First-principles data

PBEsol gives the band of the C-C stretch of CH bonded to two C and Hf (mixed with the bend of CH bonded to two C and Hf; C-C stretch of CH3 bonded to C; the highest in wavenumber of 3 such; 2 modes per cell) at the reacting site after the step O-H* + Hf(MeCp)2Me(OMe) → O-Hf(MeCp)2Me* + MeOH on SiO₂(101) (α-cristobalite, 4.9 single silanols/nm²) (cell covering 1.6 square nanometres) (remark: not checked against measurements; the product may have lower forms) an IIR per cell (E ⊥ surface) of 2.0 km/mol.